First-principles data

Calculations on a Si vacancy (V_Si) in diamond cubic Si [#227] (lowest-energy structure taken separately for each charge) with DD-r²SCAN (remark: the spin is unsure) yield a lowest eigenvalue of the elastic dipole tensor in charge state -1, with the Fermi level at the VBM (positive for lattice expansion) of -24.9 eV, a middle of the three eigenvalues of the elastic dipole P, charge state q = -1, Fermi level pinned at the VBM, P > 0 for expansion of -10.1 eV and a largest principal value of the elastic dipole tensor in charge state -1 with the Fermi level at the VBM (positive for lattice expansion) of -3.1 eV.